crystal, symmetry, case, method, remark, result
monoclinic Sb7O5F11, No. 5, at 2.5 GPa, PBEsol, doubtful, m_e* 0.90 m0
trigonal FrKCuAuTe2, No. 156, -, BEEF-vdW, -, cell volume per atom 35.6 Å³/atom